Computed values

* Sc₂CuAgO₄ in P2/m, No. 10: HSE06 theoretical bandgap energy 3.47 eV
* NaZn₂GaO₄ in I4̄2m, No. 121: HSE06 theoretical bandgap energy 3.32 eV
* ZnAl in P4/nmm, (100) surface, 4.2 Å film: HISS theoretical bandgap energy 0.00 eV
* AgCu3Al2 in P3m1, (11-20) surface, 8.2 Å film: HSE06 theoretical bandgap energy 0.00 eV
* Ca₅Ag₄Zn, (101)-oriented film, approximately 7 Å thick, {510} in cubic notation: HISS+SOC theoretical bandgap energy 0.00 eV
* KClF₂ in R3̄m, No. 166, (112̄0) slab, film thickness 8.6 Å: HSEsol theoretical bandgap energy 5.24 eV
* NbWMo3 in I4mm, (100) surface, 11.1 Å film: r2SCAN+SOC theoretical bandgap energy 0.00 eV
* Ba₂InTe₄ in P2₁/m, No. 11, (100) slab, film thickness 7.8 Å: HISS theoretical bandgap energy 0.00 eV
* In₂TiSe₃ in P2₁/m, No. 11: rev-vdW-DF2 theoretical bandgap energy 0.00 eV
* pseudobrookite-type Sc₂TiO₅: HSE06 theoretical bandgap energy 4.88 eV
* Ca2NiWO6 in P21/c, (010) surface, 11.0 Å film: r2SCAN theoretical bandgap energy 1.47 eV
* In3Ga2P2As3 in C2: Hartree-Fock theoretical bandgap energy 6.60 eV